compound, symmetry, system, functional, remark, lowest value of q among the stable charge states [e]
Si2CN4 (silicon carbodiimide nitride), "Aea2, no. 41", point defect Pt_i, DD-RSH-CAM, a lower state may be missing; a further charge may be stable; the carriers may be the host's own; a charge may not be stable; this method missed its lab check, -4
2H-tungsten disulfide, "P6_3/mmc, no. 194", point defect C_W, DFT-HSE06, a charge may not be stable; a further charge may be stable, -2
B-niobium(V) oxide, -, point defect Fe_i, DFT-HSE06, a lower state may be missing; a further charge may be stable; this method missed its lab check, 0.00
magnesium zinc selenide MgZnSe2, "P-4m2, no. 115", "point defect C_Zn, an ordered alloy", r2SCAN+rVV10 with HSE06 band edges, a charge may not be stable, -2
ferroelectric lithium tantalate, "R3c, no. 161", point defect Fe_Ta, DFT-HSE06, a further charge may be stable; this method missed its lab check, -3
3R-MoS2, R3m, Ir on Mo's site, DD-RSH-CAM, a charge may not be stable, -2
1T-HfS2, P-3m1, Cu on Hf's site, DD-RSH-CAM, a lower state may be missing; this method missed its lab check, -2
α-AlF3, R-3c, interstitial Mn, r2SCAN with HSE06 band edges, a lower state may be missing; a further charge may be stable; the guest may have taken a host atom's site, -1
gallium aluminum nitride GaAl7N8, "Cm, no. 8", "point defect Li_Al, an ordered alloy, on the 2a site with 4 N neighbours at a mean 1.90 Å", r2SCAN with HSE06 band edges, a lower state may be missing; a further charge may be stable, -2